First-principles data

compound	space group	case	functional	remark	¹³C isotropic hyperfine parameter a_iso [MHz]	dipolar ¹³C hyperfine coupling constant T (A∥ = a_iso + 2T) [MHz]
4H-carborundum	No. 186	pair made of a nitrogen interstitial and an oxygen interstitial (N_i–O_i), 4H polytype, charge +2, spin 1/2, about Cs symmetry, nucleus: C with 1 N at 1.39 Å and 3 Si at 1.85 to 1.97 Å, 1.39 Å from the atom with the most spin	r2SCAN on HSE06 geometries	in a test radical the isotropic part was over 25% off the all-electron value	-4.67	11.1